DFT results

## MgAlCrO₄ spinel [Imma], temperature: 300
Boltzmann equation in PET-OMat, on a structure that the potential relaxed and DFT didn't results
remark: without scattering by spins
lattice thermal conductivity κb at room temperature from BTE calculations with an ML potential: 37.95 W/(m K)
MLIP-based BTE lattice thermal conductivity along c at room temperature: 37.08 W/(m K)

## α-manganese molybdate, temperature: 300
Boltzmann equation in PET-OMat, on a structure that the potential relaxed and DFT didn't results
remark: without scattering by spins
lattice thermal conductivity κb at room temperature from BTE calculations with an ML potential: 1.20 W/(m K)
MLIP-based BTE lattice thermal conductivity along c at room temperature: 1.44 W/(m K)

## SnVO4 [I41md], temperature: 300
Boltzmann equation in PET-OMat, on a structure that the potential relaxed and DFT didn't results
remark: without scattering by spins
lattice thermal conductivity κb at room temperature from BTE calculations with an ML potential: 8.09 W/(m K)
MLIP-based BTE lattice thermal conductivity along c at room temperature: 10.83 W/(m K)

## triclinic Li₃Ni₅O₁₀ [P1], temperature: 300, grain: 50
Boltzmann equation in PET-OMat, on a structure that the potential relaxed and DFT didn't results
remark: without scattering by spins
lattice thermal conductivity κb at room temperature from BTE calculations with an ML potential: 3.31 W/(m K)
MLIP-based BTE lattice thermal conductivity along c at room temperature: 3.83 W/(m K)
mean phonon thermal conductivity κph at room temperature and 50 nm grain size from the Boltzmann transport equation with a machine-learned interatomic potential: 3.59 W/(m K)